Calculations on LiH2OBr (space group Cmcm) with PBEsol+D3 yield an electron effective mass of 0.37 m_0.

Calculations on hexagonal YLaCl$_{6}$ (space group #174) (+2% isotropic strain within the (0001) plane) with PBEsol yield a mean atomic volume of 24.8 Å³/atom.

Calculations on PtPdSi2 (space group P21/m) (-2% biaxial strain in the (001) plane) with PBEsol yield an electronic density of states near the Fermi level (within about 0.2 eV) of 0.247 states/eV per atom, an E(ε) − E(0) of 10.01 meV atom⁻¹ and a ⟨σ$_{∥}$⟩ (tension positive) of -5.638 GPa.

With PBE, we obtain for orthorhombic Si$_{2}$P$_{2}$O (space group #36) an electron effective mass of 0.47 m_0.

With SevenNet-l3i5 (machine-learned potential), we obtain for trigonal Ga$_{4}$Al$_{2}$N$_{3}$P$_{3}$ (space group #156) a formation energy of -0.35 eV/atom.

Calculations on hexagonal WMoS$_{2}$Se$_{2}$ (space group #187) with PBE+D3(BJ) yield an a of 3.211 Å, a lattice parameter c of 12.46 Å, a mass per unit volume of 7.492 g/cm3, an avg. NN distance r$_{NN}$ of 2.467 Å, a shortest Mo–neighbor distance in the first coordination shell of 2.514 Å and a largest Mo–ligand distance in the first coordination shell of 2.514 Å.

With vdW-DF2, we obtain for cubic RbKCa$_{2}$F$_{6}$ (space group #225) a frequency of the lowest Γ-point optical mode (negative values denote imaginary frequencies) of -84.04 cm⁻¹.

With MS2, we obtain for MnP-type NiSi (space group Pnma) (at 6 GPa) an electronic density of states near the Fermi level (within about 0.2 eV) of 0.251 states/eV per atom.

Calculations on Sn2Ge3S2Te3 (space group Cm) (-2.4% uniaxial strain along [010]) with SCAN yield a calculated lowest direct bandgap of 0.615 eV.

With rev-vdW-DF2, we obtain for trigonal SnBi$_{4}$Te$_{7}$ (space group #164) (-1.5% isotropic strain within the (0001) plane) an a of 4.372 Å, a lattice parameter c of 24.55 Å, a mass per unit volume of 7.553 g/cm3, an avg. NN distance r$_{NN}$ of 3.111 Å, a shortest Bi–neighbor distance in the first coordination shell of 3.073 Å and a largest Bi–ligand distance in the first coordination shell of 3.269 Å. Measurements on unstrained SnBi4Te7 (trigonal, P-3m1) find a = 4.404 Å.

With optB86b-vdW, we obtain for tetragonal ordered In$_{0.75}$Al$_{0.25}$ (space group #123) an electronic density of states near the Fermi level (within about 0.2 eV) of 0.449 states/eV per atom and a mean magnitude of the group velocity on the Fermi surface of 10.73 10⁵ m/s.

Calculations on tetragonal Ba$_{3}$Sn$_{2}$TiO$_{9}$ (space group #123) (+0.8% isotropic strain within the (100) plane) with r2SCAN yield a calculated lowest direct bandgap of 2.267 eV.